formula & symmetry & case & theory & remark & result \\
\hline
N on O's site in amorphous In-Ga-Zn oxide (In:Ga:Zn = 4:1:1) & - & at an O site originally bonded to Ga at 1.98 Å, In at 2.11 Å, In at 2.23 Å, In at 2.43 Å, Fermi level at the conduction band minimum, against ½N2 and ½O2 & r²SCAN & a learned potential made the glass; not checked against measurements, and a related check on crystals missed; one site in one model & formation energy (charge +1) 5.51 eV; formation energy (charge -1) 4.52 eV \\
clean (0001) surface of ruthenium & - & reaction [C6H13S]* + Ru(tmm)(CO)3 → [C6H13S]Ru(tmm)(CO)2* + CO (Ru(tmm)(CO)3 = tricarbonyl(trimethylenemethane)ruthenium) at a full inhibitor layer of hexanethiol (bound by HexSH → C6H13S* + ½ H2; 5.7 per nm²), 1.57 nm² supercell, gas pressure 10 Pa & transition-state theory on r2SCAN+rVV10 & not checked against measurements; a higher saddle may lie on the way; a spectator ligand has slipped on or left its metal; from a constrained structure, not a true saddle; with estimated vibrations & log10 of the net rate per site in s⁻¹, ignoring competing reactions (150 °C) -26.1; log10 of the net rate per site in s⁻¹, ignoring competing reactions (250 °C) -21.7; log10 of the net rate per site in s⁻¹, ignoring competing reactions (350 °C) -18.5 \\
amorphous SiO2 with 4.1 OH per nm² & - & band of the bend of OH bonded to Si (the highest in wavenumber of 4 such; one mode per cell), 1.5 nm² cell & r2SCAN+rVV10 & such values missed their lab check in r2SCAN+rVV10; one small patch, and a learned potential made the glass & harmonic wavenumber 1143 cm-1; harmonic wavenumber with D in place of H 831 cm-1 \\
4H-SiC & P63mc, no. 186 & interstitial H adjacent to Cl replacing C, 4H polytype, charge -1, spin 1/2, on the hexagonal site of C, about C1 symmetry, nucleus: C with 4 Si at 1.84 to 1.89 Å, 1.84 Å from the atom with the most spin & r2SCAN on HSE06 geometries & - & net spin on the atom (in its Voronoi cell) 0.032 electrons \\
hydroxylated (-111) surface of monoclinic HfO2 with 2.3 terminal and 2.3 bridging OH groups per nm² & - & surface Hf atom (bonded to 6 O and H; 1.7 Å below the adsorbate-free surface's top heavy atom) beside reacted Ta(NMe2)5 (turned into C10H31N5Ta (with H from the slab, on Hf and O)), at a coverage of 0.76/nm² & r2SCAN on r2SCAN+rVV10 geometries & other products may be lower & Bader charge of Hf (ground state) 2.64 e \\
rutile TiO2 codoped with 2 In_Ti and 2 Cl_O per 8 f.u. & - & lowest arrangement found, stress-free, space group Imma, the ideal rutile cell's axes a ≤ b & GGA-PBEsol & not checked against measurements & lattice constant a 4.844 Å; lattice constant b 4.844 Å; lattice constant c 3.102 Å; volume per formula unit 36.13 Å³; largest deviation of a cell angle from 90° 6.8 degrees \\
outward diffusion of C at the Al/Rh-terminated RhAl(110) surface & - & 1.3 C atoms/nm², from its most stable site up to 2.15 Å deep to that on the surface & BEEF-vdW + harmonic transition-state theory on rescaled rev-vdW-DF2 geometries and vibrations & not checked against measurements; a lower route may have been missed & log10 of the rate constant in s⁻¹ (200 °C) 10.6; log10 of the rate constant in s⁻¹ (300 °C) 11.0; log10 of the rate constant in s⁻¹ (400 °C) 11.3 \\
Al2O3/InP(001) stack (In-terminated substrate) & - & O atom (bonded to 3 Al at 1.76 to 1.94 Å; 5.8 Å into the amorphous Al2O3 from the interface) in a stack & HSE & one small model of the interface & intrinsic-atomic-orbital (IAO) charge of O (ground state) -0.89 e \\
beta-Ga2O3 & C2/m, no. 12 & Ni replacing Ga, charge -1, spin 1, on the Ga site with 6 O at a mean 2.00 Å, about Cs symmetry, nucleus: Ga with 6 O at 1.95 to 2.09 Å, 3.06 Å from the atom with the most spin, mean of 2 alike & HSE & the isotropic part lacks core polarization & principal ⁶⁹Ga hyperfine value (smallest in size) -5.00 MHz; principal ⁶⁹Ga hyperfine value (middle in size) -6.45 MHz; principal ⁶⁹Ga hyperfine value (largest in size) -6.65 MHz \\
am-InGaZnO4 & - & O atom (of a hydroxyl; neighbours Ga at 1.84 Å (which has 4 O), In at 2.12 Å (5 O); H at 1.042 Å; 1.04 Å from the defect) at interstitial H (charge +1; as a hydroxyl; nearest metals Ga at 2.3 Å, In at 2.7 Å, In at 2.8 Å, Ga at 2.8 Å and In at 3.0 Å) & r2SCAN with a full core hole & such values missed their lab check; a learned potential made the glass & shift of the onset of the O K-edge absorption (relative to the same atom without the defect) 1.64 eV; shift of the centroid of the O K-edge absorption (relative to the same atom without the defect) 0.97 eV \\
the reaction SiHBr3* → SiHBr2* + Br* on Mo(321) & - & - & optB88-vdW//rev-vdW-DF2 & the same calculation in rev-vdW-DF2 missed its lab check; it probably has a faster way to split; no saddle, as the path falls straight to the products; a reactant or product has no intact minimum; further bonds break past the saddle & energy of the proposed path's top relative to the gas-phase reactant -3.04 eV \\
Nb & Im-3m & r2SCAN structure & HSE06 + Boltzmann transport with a constant mean free path & the same calculation in r2SCAN missed its lab check & ordinary weak-field Hall coefficient at 295 K (negative if electron-like) 0.945 ×10⁻¹⁰ m³/C \\
cubic diamond (C) & - & substitutional Gd atom, q = -1, without phonon-carrier scattering & PBEsol (partly with r2SCAN force constants) + T-matrix and Boltzmann transport & the same calculation in r2SCAN missed its lab check on dopants that give free carriers; from a small supercell, whose images affect the defect strongly & threshold defect concentration (lowering the lattice thermal conductivity at 300 K by 10%) 5.4e+17 cm⁻³; threshold defect concentration (lowering the lattice thermal conductivity at 300 K by 50%) 1.3e+19 cm⁻³ \\
a single Ru adatom on Zn(0001) & - & - & r2SCAN+rVV10 & the adatom is partly embedded, or the surface buckles under it & distance to the nearest Zn atom (at its lowest site) 2.26 Å; height above the clean surface's outermost atom (at its lowest site) 1.35 Å; Bader charge (at its lowest site) -0.50 e; magnitude of its Hirshfeld spin moment (at its lowest site) 0.00 μB \\
MoO2Cl2 adsorbed on bare Si(100), with buckled dimers (p(2×2)) & - & coverage 0.85 per nm², reacted: split into MoO2Cl (on Si) and Cl (on Si), 1 Mo-Cl bond opened & r2SCAN+rVV10 & this method missed its lab check; other products may be lower & reactive adsorption energy from the gas (negative if exothermic) -4.19 eV \\
β-AlLi & - & - & HSE & not checked against measurements & product ρλ of resistivity and mean free path (constant mean free path) 51.7 ×10⁻¹⁶ Ω m² \\